DFT results

crystal  space group  method  result
ZrFe4SiGe  Cmmm  PBEsol+SOC  total magnetic moment per atom 0.48 μB/atom
Pu4As3P  Pm-3m  PBEsol  electronic density of states near the Fermi level (within about 0.4 eV) 3.029 states/eV per atom; spin polarization around the Fermi energy 96.44 %; shear modulus (VRH average) 50.82 GPa; VRH Young's modulus 126.9 GPa; maximum phonon frequency at Γ (simulation cell) 210.9 1/cm; largest atomic spin magnetic moment 4.630 Bohr magnetons